Within PET-MAD-S 1.6 (machine-learned potential), NaGaIn2Cl6 [R-3, #148] is found to have a heat of formation of -1.32 eV per atom.
Ga5P3Se3 [Pmm2, #25] was studied in PBEsol, where its harmonic mean of the directional hole effective masses equals 0.457 mₑ, its isotropic shear modulus μ (Hill approximation) equals 33.27 GPa, its Hill Young's modulus EH equals 83.42 GPa, its Poisson's ratio (Hill) equals 0.254 and its longitudinal wave speed cL in a polycrystal equals 4.656 km s⁻¹.
Within HSE06, FeCo2AlC [P4/mmm, #123] (remark: doubtful: the run may have ended in a false, metastable or unconverged electronic or spin state) is found to have a volume per atom of 10.7 Å3/atom.
Within r2SCAN, AgAlS2 [Pna2_1, #33] is found to have a highest Gamma-point phonon wavenumber of the calculated cell of 461.9 cm-1.
Within HSE06+D3, Zr3S4Se2 [P31m] is found to have a volume per atom of 24.1 Å3/atom.
Hf5ZrAuSn [Pmm2, #25] was studied in PBEsol, where its mean density of states in a window of roughly ±0.4 eV centred on EF equals 0.807 states/eV per atom, its isotropic shear modulus μ (Hill approximation) equals 70.75 GPa, its Hill Young's modulus EH equals 179.1 GPa, its highest Gamma-point phonon wavenumber of the calculated cell equals 243.8 cm-1, its mixing energy relative to Zr6AuSn and Hf6AuSn in the Pm-3 structure equals 1.265 meV per atom and its Poisson's ratio (Hill) equals 0.266.
Within LDA, CsKIn2O2 [Cm] (remark: without LO-TO splitting) is found to have an ω_max(Γ) of 393 cm-1.
Rb2SBr4I2 [C2/m, #12] was studied in HSE06 (remark: doubtful), where its harmonic mean of the directional hole effective masses equals 1.061 mₑ.
Within PBEsol, HfZrO4 [I4_1/a, #88] is found to have a bulk modulus K of 198 GPa.
Cd2SiO4 [I-42d, #122] was studied in HSE06, where its calculated band gap Eg equals 3.20 eV.
Within TM, Sc2GaAl2N5 [I-4m2, #119] is found to have a harmonic mean of the directional hole effective masses of 1.321 mₑ.
ZrNiCuAl [P-3m1, #164] was studied in r2SCAN, where its volume per atom equals 14.9 Å3/atom.
CaSiF6 [Fm-3m, #225] was studied in AFQMC, where its cohesive energy (E_coh) equals 5.228 eV per atom.
Within r2SCAN, ZrTi2Pd3Zn6 [Imm2, #44] is found to have a mean density of states in a window of roughly ±0.4 eV centred on EF of 0.446 states/eV per atom.
Within HSE06, Sc4AlN5 [I4/m, #87] is found to have a calculated band gap Eg of 1.31 eV.
Within HSE06, CaAuZn2Pb [I4mm] (remark: doubtful: the k-mesh, or the interpolation on it, may be too coarse) is found to have an elastic constant C11 of 30.26 GPa, an elastic constant C12 of 67.42 GPa, an elastic constant C13 of 58.82 GPa and an elastic constant C33 of 55.66 GPa.